Calculations on NaIn<sub>2</sub>WF<sub>8</sub> (space group C2/m) with r2SCAN+U yield a distance to the next valence band of its spin of 1.52 eV.
Calculations on Hf<sub>3</sub>ZrAs<sub>2</sub>P<sub>2</sub> (space group P3m1) with r²SCAN yield an energy of formation of -1.39 eV/atom.
With r²SCAN, we obtain for La<sub>7</sub>Rh<sub>5</sub> (space group C2/m) a shear modulus of 16.9 GPa, a Young's modulus of 46.3 GPa, a Poisson ratio of 0.37, a density of 7.43 g/cm³, a hydrostatic bulk modulus of 58.4 GPa and a universal anisotropy index of 1.3.
With HSE, we obtain for BaY2CoO5 (space group Pnma) a sizes of the largest moments within atomic spheres (Co) of 2.52 μB.
With r²SCAN, we obtain for NbFeRh2 (space group P4/mmm) a plasma frequency of 5.02 eV, a rms Fermi velocity of 5.27 ×10⁵ m/s, a resistivity times mean free path of 11.7 ×10⁻¹⁶ Ω m², a lowest plasma frequency of 4.89 eV, a highest plasma frequency of 5.27 eV and a resistivity times mean free path along best axis of 10.6 ×10⁻¹⁶ Ω m².
Calculations on SrLa<sub>2</sub>Mg (space group P4mm) with r²SCAN yield a unscreened plasma energy of free electrons of 2.71 eV, a lowest plasmon of 9.37 eV, a plasmonic quality −ε1/ε2 at 633 nm of 0.63, a sunlight absorbed by an opaque piece of 34 %, a daylight through a 10 nm film of 31 % and a width of hyperbolic range of 0.00 eV.
With r²SCAN, we obtain for Ba<sub>3</sub>SrPt<sub>3</sub> (space group R-3) a magnetisation of 0.019 T and a spin polarisation at Fermi level of -3 %.
With r²SCAN, we obtain for the 193Ir Mössbauer resonance in FeCo<sub>2</sub>Ir<sub>9</sub> (space group P4/mmm) a mean isomer shift against Ir metal of 0.40 mm/s.
Calculations on ScTa<sub>2</sub>Co<sub>9</sub> (space group R-3m) with r²SCAN yield a states at the Fermi level of 1.03 per eV per atom.
Calculations on PuBr<sub>2</sub>Cl<sub>4</sub> (space group C2/m) with r2SCAN+rVV10 yield a band centre from the valence band top (filled shells, Cl 3p) of -3.13 eV.
With r²SCAN, we obtain for Cu<sub>8</sub>GaGe<sub>2</sub> (space group Immm) a nearest neighbours (Cu–Ge) of 2.44 Å, a nearest neighbours (Cu–Ga) of 2.46 Å and a nearest neighbours (Cu–Cu) of 2.55 Å.
With r2SCAN shifted to the HSE06 gap, we obtain for HfZrPt2Sn2 (space group Pm) a theoretical onset above band gap of 0.93 eV, an onset of direct absorption at 10 per μm of 2.35 eV, a direct absorption at 589 nm of 0.26 per μm and an efficiency of an ideal solar cell 0.5 μm thick by direct absorption of 10.4 %.